Computed values

r2SCAN + transition-state theory run on H interstitial defect in amorphous InGaZnO4, cooling rate = 3 K/ps, 168-atom sample no. 7 (remark: a learned potential made the glass; the activation energy is too high, to judge by measurements) finished: common logarithm of the defect's diffusion coefficient in cm² s⁻¹, charge state +1, 100 °C = -14.7, common logarithm of the defect's diffusion coefficient in cm² s⁻¹, charge state +1, 200 °C = -11.8, common logarithm of the defect's diffusion coefficient in cm² s⁻¹, charge state +1, 300 °C = -9.9, common logarithm of the defect's diffusion coefficient in cm² s⁻¹, charge state +1, 400 °C = -8.6